DFT results

Hf substituting for Ta in TaMnIr2 (P4/mmm) (1 in 8) was studied in DFT-PBEsol, where its average DOS within approximately ±0.4 eV of the Fermi level equals 0.760 states/eV per atom, its spin polarization near the Fermi level equals -31.11 %, its total magnetization of the cell equals 15.5 μB and its maximum site-projected spin moment equals 2.208 μB.
Within r²SCAN+SOC, the (10-10) surface of Ga5AlN3As3 (P31m) (16.0 Å film) is found to have an average DOS within approximately ±0.2 eV of the Fermi level of 0.033 states/eV per atom.